Simulation summary

Formula & System & Method & Remark & Result \\
\hline
amorphous In-Ga oxide (In:Ga = 2:1) & In atom (with a share of the trapped electrons; neighbours O at 2.09, 2.13 and 2.23 Å; nearest metal In at 2.83 Å; 3.17 Å from the defect) at interstitial H (charge -1; as a hydroxyl; nearest metals In at 2.8 Å, In at 2.9 Å, Ga at 2.9 Å, In at 3.0 Å and In at 3.1 Å) & r2SCAN & such values missed their lab check, which had only other elements; a learned potential made the glass; metals trap two of the electrons, and in HSE06 such forms are almost never as stable as charge +1; includes a lasting rearrangement of the glass & C_Q (e²qQ/h) of ¹¹⁵In -373 MHz; EFG tensor asymmetry 0.42 \\
non-crystalline In-Zn oxide of metal composition In:Zn = 2:1 & In atom (bonded to 6 O; 3.71 Å from the defect) at an O vacancy (charge +2; the missing O was bonded to 3 In; nearest metals In at 2.3 Å, In at 2.7 Å, In at 2.8 Å, Zn at 2.9 Å and Zn at 3.0 Å) & r2SCAN & such values missed their lab check, which had only other elements; a learned potential made the glass; includes a lasting rearrangement of the glass; the sign means little, as η is near 1 & C_Q (e²qQ/h) of ¹¹⁵In -136 MHz; EFG tensor asymmetry 0.92 \\
amorphous In-Ga-Zn-O (In:Ga:Zn = 10:1:1) & In atom (bonded to 5 O; 2.89 Å from the defect) (the lower in coupling of 2 such) at interstitial H (charge -1; as H on metal; nearest metals In at 1.8 Å, Ga at 2.3 Å, In at 2.9 Å, In at 2.9 Å and In at 3.7 Å) & HSE06 on r2SCAN geometries & such values missed their lab check, which had only other elements; a learned potential made the glass; usually not the lowest form at this charge & C_Q (e²qQ/h) of ¹¹⁵In -238 MHz \\
amorphous In-Ga-Zn-O (In:Ga:Zn = 3:2:1) & In atom (neighbours O at 2.08, 2.10, 2.26, 2.30 and 2.61 Å; H at 1.83 Å; nearest metal In at 3.44 Å; 1.83 Å from the defect) at interstitial H (charge -1; as H on metal; nearest metals In at 1.8 Å, In at 1.9 Å, Zn at 3.0 Å, In at 3.2 Å and Ga at 3.2 Å) & HSE06 on r2SCAN geometries & such values missed their lab check, which had only other elements; a learned potential made the glass; usually not the lowest form at this charge; includes a lasting rearrangement of the glass & C_Q (e²qQ/h) of ¹¹⁵In 207 MHz; EFG tensor asymmetry 0.42 \\
amorphous In-Ga-Zn-O (In:Ga:Zn = 4:1:1) & In atom (bonded to 6 O; 3.80 Å from the defect) at an O vacancy with one H 2.9 Å away (charge -1; as H on metal; the missing O was bonded to 3 In and 1 Zn; the metals nearest to the vacant site are In at 1.9 Å, In at 2.1 Å, Zn at 2.2 Å, In at 2.2 Å and In at 3.6 Å) & HSE06 on r2SCAN geometries & such values missed their lab check, which had only other elements; a learned potential made the glass; it may ionize in a larger cell; metals trap two of the electrons, and in HSE06 such forms are almost never as stable as charge +1 & C_Q (e²qQ/h) of ¹¹⁵In 377 MHz \\
In₂O₃ in the amorphous phase & In atom (bonded to 5 O; 3.76 Å from the defect) at interstitial H (charge -1; as H on metal; nearest metals In at 1.8 Å, In at 2.0 Å, In at 3.1 Å, In at 3.2 Å and In at 3.2 Å) & LAK on r2SCAN geometries & such values missed their lab check, which had only other elements; a learned potential made the glass; usually not the lowest form at this charge; the sign means little, as η is near 1 & C_Q (e²qQ/h) of ¹¹⁵In 266 MHz \\
amorphous In-Ga-Zn-O (In:Ga:Zn = 3:1:1) & In atom (bonded to 6 O; 2.67 Å from the defect) at interstitial H (charge -1; as a hydroxyl; nearest metals Ga at 2.5 Å, In at 2.7 Å, Ga at 2.7 Å, In at 2.9 Å and Ga at 3.1 Å) & HSE06 on r2SCAN geometries & such values missed their lab check, which had only other elements; a learned potential made the glass; it may ionize in a larger cell; metals trap two of the electrons, and in HSE06 such forms are almost never as stable as charge +1; includes a lasting rearrangement of the glass & C_Q (e²qQ/h) of ¹¹⁵In 161 MHz \\
amorphous In-Ga-Zn-O (In:Ga:Zn = 3:1:2) & In atom (bonded to 5 O; to 6 O without the defect; 2.48 Å from the defect) at an O vacancy (charge +2; the missing O was bonded to 1 In, 2 Ga and 1 Zn; nearest metals Zn at 2.2 Å, Ga at 2.3 Å, Ga at 2.4 Å, In at 2.5 Å and Zn at 3.4 Å) & LAK on r2SCAN geometries & such values missed their lab check, which had only other elements; a learned potential made the glass & C_Q (e²qQ/h) of ¹¹⁵In 172 MHz \\
amorphous In-Ga-Zn-O (In:Ga:Zn = 2:3:1) & In atom (bonded to 5 O; 3.99 Å from the defect) at an O vacancy (charge 0; the missing O was bonded to 2 Ga and 1 Zn; nearest metals Ga at 1.5 Å, Zn at 1.8 Å, In at 2.5 Å, Ga at 3.0 Å and Zn at 3.2 Å) & LAK on r2SCAN geometries & such values missed their lab check, which had only other elements; a learned potential made the glass & C_Q (e²qQ/h) of ¹¹⁵In -352 MHz \\
non-crystalline In-Ga oxide of metal composition In:Ga = 1:1 & In atom (with a share of the trapped electrons; neighbours O at 2.07, 2.09, 2.18 and 2.40 Å; nearest metal In at 2.66 Å; 2.68 Å from the defect) at interstitial H (charge -1; as a hydroxyl; nearest metals Ga at 2.3 Å, Ga at 2.6 Å, In at 2.6 Å, Ga at 2.6 Å and In at 2.7 Å) & r2SCAN & such values missed their lab check, which had only other elements; a learned potential made the glass; metals trap two of the electrons, and in HSE06 such forms are almost never as stable as charge +1; includes a lasting rearrangement of the glass & C_Q (e²qQ/h) of ¹¹⁵In -321 MHz; EFG tensor asymmetry 0.61 \\
amorphous In-Ga-Zn-O (In:Ga:Zn = 1:2:1) & In atom (with a share of the trapped electrons; neighbours O at 2.07, 2.14 and 2.18 Å; nearest metal In at 2.84 Å; 3.03 Å from the defect) at interstitial H (charge -1; as a hydroxyl; nearest metals Ga at 2.3 Å, Ga at 2.3 Å, Zn at 2.8 Å, Zn at 3.0 Å and In at 3.0 Å) & r2SCAN & such values missed their lab check, which had only other elements; a learned potential made the glass; metals trap two of the electrons, and in HSE06 such forms are almost never as stable as charge +1; includes a lasting rearrangement of the glass & C_Q (e²qQ/h) of ¹¹⁵In -336 MHz; EFG tensor asymmetry 0.28 \\
non-crystalline In-Zn oxide of metal composition In:Zn = 5:1 & In atom (bonded to 6 O; 3.97 Å from the defect) at an O vacancy holding one H (charge +1; as H on metal; the missing O was bonded to 3 In and 1 Zn; nearest metals In at 2.1 Å, In at 2.2 Å, In at 2.6 Å, Zn at 3.3 Å and In at 3.4 Å) & LAK on r2SCAN geometries & such values missed their lab check, which had only other elements; a learned potential made the glass & C_Q (e²qQ/h) of ¹¹⁵In -302 MHz \\
amorphous InGaZnO₄ with a low mass density of 4.75 g cm⁻³ & In atom (bonded to 4 O and 1 H; to 5 O without the defect; 2.26 Å from the defect) at an O vacancy holding one H (charge +1; as H on metal; the missing O was bonded to 2 In and 1 Ga; nearest metals Ga at 1.7 Å, In at 2.2 Å, In at 2.3 Å, Ga at 3.0 Å and Zn at 3.1 Å) & HSE06 on r2SCAN geometries & such values missed their lab check, which had only other elements; a learned potential made the glass & C_Q (e²qQ/h) of ¹¹⁵In 314 MHz \\
non-crystalline In-Ga oxide of metal composition In:Ga = 1:5 & In atom (bonded to 5 O at 2.01 to 2.23 Å), quenched, defect-free, sample ID 5 & r2SCAN with semicore states & such values missed their lab check, which had only other elements; a learned potential made the glass & C_Q (e²qQ/h) of ¹¹⁵In -281 MHz \\
amorphous In-Ga-Zn oxide (In:Ga:Zn = 2:1:3) & In atom (bonded to 6 O; 3.20 Å from the defect) at interstitial H (charge +1; as a hydroxyl; nearest metals In at 2.5 Å, In at 2.6 Å, Ga at 2.6 Å, Zn at 2.7 Å and In at 2.7 Å) & LAK on r2SCAN geometries & such values missed their lab check, which had only other elements; a learned potential made the glass & C_Q (e²qQ/h) of ¹¹⁵In -336 MHz \\
non-crystalline In-Zn oxide of metal composition In:Zn = 1:2 & In atom (with a share of the trapped electrons; neighbours O at 2.09, 2.11 and 2.13 Å; nearest metal Zn at 2.74 Å; 1.59 Å from the defect) at an O vacancy (charge 0; the missing O was bonded to 2 In and 1 Zn; nearest metals In at 1.6 Å, Zn at 1.6 Å, In at 2.1 Å, Zn at 2.9 Å and Zn at 3.2 Å) & r2SCAN & such values missed their lab check, which had only other elements; a learned potential made the glass & C_Q (e²qQ/h) of ¹¹⁵In -103 MHz; EFG tensor asymmetry 0.45 \\
non-crystalline In-Ga oxide of metal composition In:Ga = 3:1 & In atom (bonded to 6 O; 3.48 Å from the defect) at an O vacancy holding one H (charge -1; as H on metal; the missing O was bonded to 2 In and 2 Ga; nearest metals Ga at 1.8 Å, In at 2.3 Å, In at 2.6 Å, Ga at 3.4 Å and Ga at 3.5 Å) & HSE06 on r2SCAN geometries & such values missed their lab check, which had only other elements; a learned potential made the glass; the structure isn't a minimum in HSE06; it may ionize in a larger cell; metals trap two of the electrons, and in HSE06 such forms are almost never as stable as charge +1; includes a lasting rearrangement of the glass & C_Q (e²qQ/h) of ¹¹⁵In 72 MHz \\
non-crystalline In-Ga oxide of metal composition In:Ga = 1:2 & In atom (bonded to 5 O; 3.61 Å from the defect) at an O vacancy holding one H (charge +1; as H on metal; the missing O was bonded to 2 Ga; nearest metals Ga at 1.8 Å, Ga at 2.0 Å, Ga at 2.7 Å, In at 3.3 Å and In at 3.6 Å) & LAK on r2SCAN geometries & such values missed their lab check, which had only other elements; a learned potential made the glass & C_Q (e²qQ/h) of ¹¹⁵In -236 MHz \\
non-crystalline In-Zn oxide of metal composition In:Zn = 1:3 & In atom (bonded to 5 O; 3.84 Å from the defect) at interstitial H (charge +1; as a hydroxyl; nearest metals Zn at 2.4 Å, In at 2.5 Å, Zn at 2.5 Å, In at 2.6 Å and Zn at 3.0 Å) & r2SCAN & such values missed their lab check, which had only other elements; a learned potential made the glass & C_Q (e²qQ/h) of ¹¹⁵In -234 MHz; EFG tensor asymmetry 0.70 \\
amorphous In-Ga-Zn-O (In:Ga:Zn = 1:4:1) & In atom (bonded to 6 O; 3.58 Å from the defect) at an O vacancy (charge 0; the missing O was bonded to 1 Ga and 2 Zn; nearest metals Zn at 1.5 Å, Ga at 1.7 Å, Zn at 1.9 Å, Ga at 3.2 Å and In at 3.6 Å) & HSE06 on r2SCAN geometries & such values missed their lab check, which had only other elements; a learned potential made the glass; includes a lasting rearrangement of the glass & C_Q (e²qQ/h) of ¹¹⁵In -119 MHz \\
amorphous In-Ga-Zn-O (In:Ga:Zn = 1:3:6) & In atom (bonded to 4 O; 2.99 Å from the defect) at interstitial H (charge -1; as H on metal; nearest metals Ga at 1.6 Å, Ga at 2.0 Å, Ga at 2.9 Å, In at 3.0 Å and Zn at 3.3 Å) & HSE06 on r2SCAN geometries & such values missed their lab check, which had only other elements; a learned potential made the glass; usually not the lowest form at this charge & C_Q (e²qQ/h) of ¹¹⁵In -177 MHz \\
amorphous In-Ga-Zn-O (In:Ga:Zn = 1:3:2) & In atom (bonded to 6 O; 3.89 Å from the defect) at an O vacancy holding one H (charge -1; as H on metal; the missing O was bonded to 2 Ga and 2 Zn; nearest metals Ga at 1.8 Å, Zn at 2.2 Å, Ga at 2.4 Å, Zn at 3.3 Å and Ga at 3.6 Å) & r2SCAN & such values missed their lab check, which had only other elements; a learned potential made the glass; metals trap two of the electrons, and in HSE06 such forms are almost never as stable as charge +1 & C_Q (e²qQ/h) of ¹¹⁵In 223 MHz; EFG tensor asymmetry 0.33 \\
non-crystalline In-Zn oxide of metal composition In:Zn = 1:1 & In atom (bonded to 6 O; 3.49 Å from the defect) at an O vacancy with one H 2.0 Å away (charge -1; as H on metal; the missing O was bonded to 3 In and 1 Zn; the metals nearest to the vacant site are Zn at 1.5 Å, In at 2.0 Å, In at 2.3 Å, In at 2.8 Å and In at 3.0 Å) & LAK on r2SCAN geometries & such values missed their lab check, which had only other elements; a learned potential made the glass; it may ionize in a larger cell; metals trap two of the electrons, and in HSE06 such forms are almost never as stable as charge +1 & C_Q (e²qQ/h) of ¹¹⁵In 135 MHz \\
amorphous In-Ga-Zn-O (In:Ga:Zn = 1:1:4) & In atom (bonded to 4 O; to 5 O without the defect; 2.54 Å from the defect) at an O vacancy holding one H (charge +1; as H on metal; the missing O was bonded to 1 In, 1 Ga and 2 Zn; nearest metals Ga at 1.8 Å, Zn at 2.0 Å, In at 2.5 Å, Zn at 2.6 Å and Ga at 3.2 Å) & HSE06 on r2SCAN geometries & such values missed their lab check, which had only other elements; a learned potential made the glass & C_Q (e²qQ/h) of ¹¹⁵In 279 MHz \\